Calculated properties

DFT-r2SCAN predicts that N-site C (C_N) (next to 4 Hf, 1 Mo and 1 Ti) in orthorhombic Hf2TiMoN2 (space group Amm2) (1 in 8) has a density of states within about 0.4 eV of the Fermi energy of 0.493 states/eV per atom.
EAM (force field) gives trigonal NiCuAl4 (space group P-3m1) (remark: doubtful: it relaxed to a cell whose proportions differ from the given one's by over 8%) a lowest zone-center optical phonon frequency (negative if imaginary) of 55.93 cm⁻¹.
DFT (LDA) gives the (100) facet of tetragonal NpAsS (space group P4/nmm) (5.7 Å film) a γ_surf of 1.50 J/m^2.
DFT-HSE06 gives cubic RhCo3 (space group Pm-3m) a magnetization M of 1.77 μB per atom.
MS-B86bl gives the (100) surface of AgPS (space group Pnma) (5.9 Å film) a VBM depth below vacuum of 4.50 eV.
DFT-HSE06 gives Si-site Bi (Bi_Si) in tetragonal Ag2ZnSiTe4 (space group I-4) (1 in 5) a calculated widest DOS gap near the Fermi level EF of 0.891 eV, a calculated HOMO-LUMO gap of 0.568 eV, a total magnetic moment per cell of 1 μB and a largest local spin magnetic moment μ_spin of 0.122 μB.
DFT-r2SCAN gives monoclinic Rb2MgIBr3 (space group C2/m) a calculated Eg of 4.03 eV.
r2SCAN+rVV10 gives the (100) facet of tetragonal Sr2Ca2SbBiO (space group I4mm) (7.1 Å film) a γ_surf of 1.12 J/m^2.
rVV10 predicts that RhClI2 (space group C2/m) has a compression modulus of 23 GPa.
BEEF-vdW gives the (100) facet of tetragonal PdZn8 (space group I4/mmm) (8.1 Å film) a work function of 4.15 eV.
DFT-PBEsol predicts that MoPd2Ge3 (space group Pmc21) has an elastic Debye temperature θD of 384.4 K.
DFT-r2SCAN gives a neutral Fe vacancy in FeIr5 (space group Cmmm) (48-atom cell, Ir-rich) an energy of formation of 2.08 eV.